Simulation summary

Q: What does DFT (r2SCAN) give for the (101) surface of InAl2P3 (Cc)?
A: The surface energy σ is 0.93 J/m2.

Q: What does DFT (r2SCAN) give for the (100) monoclinic Li$_{2}$Ta$_{5}$Ru$_{3}$Ir$_{3}$Al$_{2}$Sn$_{3}$ surface (C2, #5) (remark: may be polar)?
A: The surface energy σ is 2.36 J/m2.

Q: What does DFT (r2SCAN) give for the (20-21) surface of NaPd5 (P6/mmm)?
A: The surface energy σ is 1.27 J/m2.

Task: estimate the r2SCAN+rVV10 result for the (111) cubic NiRu$_{8}$Zn$_{7}$Sb$_{8}$ surface (Fm-3m, #225) (spin-paired calculation).
Answer: surface energy σ 1.51 J/m2

Q: What does DFT (PBEsol) give for the (0001) rhombohedral Li$_{2}$Hf$_{3}$N$_{4}$ surface (R-3m, #166)?
A: The surface energy σ is 0.38 J/m2.

Q: What does DFT (r2SCAN) give for the (10-11) rhombohedral Ag$_{5}$Sb$_{4}$O$_{12}$ surface (R3m, #160)?
A: The surface energy σ is 0.89 J/m2.

Q: What does DFT (r2SCAN) give for the (110) cubic ScCoRhGa surface (F-43m, #216)?
A: The surface energy σ is 1.76 J/m2.

Q: What does r2SCAN+rVV10 give for the (02-21) rhombohedral Cs$_{2}$SnGeBr$_{6}$ surface (R3, #146)?
A: The surface energy σ is 0.21 J/m2.